Simulation summary

| crystal | space group | case | functional | remark | result |
|---|---|---|---|---|---|
| SnH3BrClF | Pnma, #62 | - | r²SCAN+D3(BJ) | - | lowest ω_opt(Γ) (< 0 if imaginary) 12.47 1/cm |
| C5H5N3O | P-1, #2 | external pressure of 2 GPa | HSE06+D3(BJ) | - | lowest ω_opt(Γ) (< 0 if imaginary) 62.50 1/cm |
| CsCdCO3H | P-6m2, #187 | - | SevenNet-0+D3(BJ) (machine-learned potential) | doubtful: it relaxed to a cell whose proportions differ from the given one's by over 8% | lowest ω_opt(Γ) (< 0 if imaginary) -194.4 1/cm |
| TiOsFeAl | F-43m | - | r²SCAN | - | lowest ω_opt(Γ) (< 0 if imaginary) 191.1 1/cm |
| Cd5S2Te3 | R-3m, #166 | - | PET-OMAD-S (machine-learned potential) | - | lowest ω_opt(Γ) (< 0 if imaginary) 33.91 1/cm |
| Na2PtO3 | C2/m, #12 | - | GGA-PBEsol | - | lowest ω_opt(Γ) (< 0 if imaginary) 128.5 1/cm; relative permittivity ε_r (electronic contribution, averaged over directions) 5.219; static refractive index n(0) averaged over directions 2.284 |
| CoRu2Sb | Fm-3m, #225 | - | HSE06 | - | lowest ω_opt(Γ) (< 0 if imaginary) 197.6 1/cm |
| PtCu3Al6 | P3m1, #156 | - | SevenNet-0 (machine-learned potential) | - | lowest ω_opt(Γ) (< 0 if imaginary) 52.99 1/cm |
| TaO2 (tantalum dioxide) | I4_1/a, #88 | - | r²SCAN | - | lowest ω_opt(Γ) (< 0 if imaginary) 54.50 1/cm |
| antifluorite magnesium silicide | - | +2.4% uniaxial deformation along [111], cell otherwise fixed | optB88-vdW | - | lowest ω_opt(Γ) (< 0 if imaginary) 244.7 1/cm |
| Sc2CoSn | P4/mmm, #123 | - | LDA | - | lowest ω_opt(Γ) (< 0 if imaginary) 93.18 1/cm |
| AlB2 (aluminum diboride) | P6/mmm, #191 | - | LDA | - | lowest ω_opt(Γ) (< 0 if imaginary) 311.1 1/cm |
| Au3Al5 | Pmmm, #47 | - | MACE-MPA-0 (machine-learned potential) | - | lowest ω_opt(Γ) (< 0 if imaginary) -49.85 1/cm |
| FeCo2Pd | P4/mmm, #123 | - | MACE-MPA-0 (machine-learned potential) | - | lowest ω_opt(Γ) (< 0 if imaginary) 113.5 1/cm |
| C7H10NO5P | P-1, #2 | external pressure of 2 GPa | rVV10 | - | lowest ω_opt(Γ) (< 0 if imaginary) 64.53 1/cm |
| CO2 (carbon dioxide) | Pbcn, #60 | biaxially strained by -2.25% in the (100) plane | HSE06+D3 | - | lowest ω_opt(Γ) (< 0 if imaginary) 28.16 1/cm |
| C4H7I2NS2 | Cc, #9 | external pressure of 5 GPa | r²SCAN+D3(BJ) | - | lowest ω_opt(Γ) (< 0 if imaginary) 49.10 1/cm |
| CoMn7B4 | Amm2, #38 | - | PET-OMat-S (machine-learned potential) | - | lowest ω_opt(Γ) (< 0 if imaginary) 170.9 1/cm |
| MnAl2Sn | P63/mmc | - | MACE-MPA-0 (machine-learned potential) | - | lowest ω_opt(Γ) (< 0 if imaginary) 74.59 1/cm |
| Ag2CuAl3 | P4/mmm, #123 | - | SevenNet-l3i5 (machine-learned potential) | doubtful: it relaxed to a cell whose proportions differ from the given one's by over 8% | lowest ω_opt(Γ) (< 0 if imaginary) 21.24 1/cm |
| Y4C3 | I-43d, #220 | - | PET-OMat-S (machine-learned potential) | - | lowest ω_opt(Γ) (< 0 if imaginary) -36.06 1/cm |
| Mg3HgZnS5 | R3m | - | SevenNet-0 (machine-learned potential) | - | lowest ω_opt(Γ) (< 0 if imaginary) 29.01 1/cm |
| Y3FeIn5 | P-62m, #189 | - | MACE-MPA-0 (machine-learned potential) | not the ground state | lowest ω_opt(Γ) (< 0 if imaginary) 67.27 1/cm |
| BaCuO2 (barium cuprate) | P4/nmm, #129 | - | SevenNet-l3i5 (machine-learned potential) | - | lowest ω_opt(Γ) (< 0 if imaginary) -78.07 1/cm |
| Re2CrMn3 | R-3m, #166 | - | PET-OMat-S (machine-learned potential) | - | lowest ω_opt(Γ) (< 0 if imaginary) 123.6 1/cm |
| CrS2 (chromium disulfide) | - | atomically thin sheet | GGA-PBEsol | not the ground state | lowest ω_opt(Γ) (< 0 if imaginary) 182.0 1/cm |
| C4HClN2S2 | P2_1/c, #14 | external pressure of 1.5 GPa | HSE06+D3(BJ) | - | lowest ω_opt(Γ) (< 0 if imaginary) 37.93 1/cm |
| RuGa2 | P4/mmm, #123 | - | MACE-MPA-0 (machine-learned potential) | - | lowest ω_opt(Γ) (< 0 if imaginary) 121.1 1/cm |
| Pt10PbGe | Pmmm, #47 | - | PET-MAD-S 1.6 (machine-learned potential) | - | lowest ω_opt(Γ) (< 0 if imaginary) 36.59 1/cm |
| Cu2CdGeTe4 | Ama2 | - | SevenNet-l3i5 (machine-learned potential) | - | lowest ω_opt(Γ) (< 0 if imaginary) 33.69 1/cm |
| Ba3P2O2Te6 | P-3m1, #164 | - | MACE-MPA-0 (machine-learned potential) | - | lowest ω_opt(Γ) (< 0 if imaginary) -27.58 1/cm |
| LiAuF2 | R-3m | - | GGA-PBEsol | - | lowest ω_opt(Γ) (< 0 if imaginary) 120.6 1/cm |